Simulation summary

formula  space group  method  spin splitting at the valence edge in r2SCAN [meV]  Rashba coefficient of the valence edge in r2SCAN [eV Å]  share of the valence edge's spins on one axis in r2SCAN [%]  overall share of the valence edge's spins on one axis in r2SCAN [%]  spin splitting at the conduction edge in r2SCAN [meV]
AgHg2Te2I  Cmc2_1  r²SCAN with spin-orbit coupling  4  0.28  67  59  3